Task: estimate the PBEsol ΔSCF on r2SCAN+rVV10 geometries result for an N atom (in C6H17N2OZr; bonded to 2 C and Zr, and to Zr of the surface) of the adsorbed product of the step O-Zr(NEtMe)3* + H2O → O-Zr(NEtMe)2(OH)* + HNEtMe (earlier: Zr(NEtMe)4 binds at O-H and loses NEtMe as HNEtMe) on hydroxylated (1̄11) surface of monoclinic ZrO₂ with 4.5 bridging OH groups per nm² (at a coverage of 0.75/nm²) (remark: not checked against measurements; the product may have lower forms).
Answer: shift in nitrogen 1s binding energy from that of nitrogen bonded to 2 C and Zr in gaseous tetrakis(ethylmethylamino)zirconium 0.04 eV

Task: estimate the HSE06 on r2SCAN geometries result for a Zn atom (bonded to 5 O; 3.59 Å from the defect) at an O vacancy (charge 0; the missing O was bonded to 2 In and 1 Ga; nearest metals In at 1.7 Å, In at 2.3 Å, Ga at 2.4 Å, Ga at 3.1 Å and Zn at 3.5 Å) in amorphous In-Ga-Zn-O (In:Ga:Zn = 3:1:2) (remark: such values missed their lab check; a learned potential made the glass; it may ionize in a larger cell; the sign means little, as η is near 1).
Answer: ⁶⁷Zn NQCC (C_Q) 24.4 MHz